DFT results

In$_2$Sc$_2$YN$_5$(010) (Immm) (4.7 Å thin film) was studied in PBEsol, where its ionization potential equals 3.84 eV.
As measured, SrF2 (Fm-3m) has an ionisation energy of 10.96 eV (printed as work function, counted from valence band top). Within HSE06@PBE, cubic strontium fluoride(110) (Fm$\bar{3}$m) (6.1 Å thin film) is found to have an ionization potential of 8.06 eV.
Within rev-vdW-DF2, NiFeB$_2$(010) (P2$_1$/m) (7.5 Å thin film) (remark: doubtful) is found to have an ionization potential of 5.59 eV.
ZnMg$_5$O$_6$(010) (Cmmm) (19.0 Å thin film) was studied in HSE06, where its ionization potential equals 5.48 eV.